With r²SCAN, we obtain for neutral Ga_Mg in MgV₄GaC₂ [#187] (32-atom supercell) a near-Fermi-level density of states (DOS, window half-width ≈ 0.4 eV) of 0.580 states/eV per atom.
With N12, we obtain for Au₅SiSb [#123] a near-Fermi-level density of states (DOS, window half-width ≈ 0.4 eV) of 0.275 states/eV per atom.
With GGA-PBEsol, we obtain for neutral V_Pt (next to 6 Co, 2 Ni and 4 Pt) in Co₅Pt₆Ni [#71] (36-atom supercell) a near-Fermi-level density of states (DOS, window half-width ≈ 0.4 eV) of 1.248 states/eV per atom, a spin polarisation near the Fermi level of -52.31 %, a net spin magnetization integrated over the cell of 35.94 μ_B and a largest atomic spin magnetic moment of 1.911 μ_B.
Calculations on neutral Oᵢ in Zr₃C₂Si [#194] (36-atom supercell) with GGA-PBEsol yield a near-Fermi-level density of states (DOS, window half-width ≈ 0.4 eV) of 0.277 states/eV per atom.
Calculations on YRh₄NiGa₂ [#123] with r²SCAN yield a near-Fermi-level density of states (DOS, window half-width ≈ 0.4 eV) of 0.455 states/eV per atom, a spin polarisation near the Fermi level of -42.96 % and a largest atomic spin magnetic moment of 1.008 μ_B.
Calculations on Sc₆SbS₄ [#11] with GGA-PBEsol yield a near-Fermi-level density of states (DOS, window half-width ≈ 0.4 eV) of 0.598 states/eV per atom.
Calculations on Sn_In in Y₃IrPdAgIn₃ [#143] (site fraction 1/9) with r2SCAN+SOC yield a near-Fermi-level density of states (DOS, window half-width ≈ 0.4 eV) of 0.473 states/eV per atom.
Calculations on neutral Ga_Al in PdGa₄Al [#140] (24-atom supercell) with GGA-PBEsol (remark: doubtful) yield a near-Fermi-level density of states (DOS, window half-width ≈ 0.4 eV) of 0.270 states/eV per atom.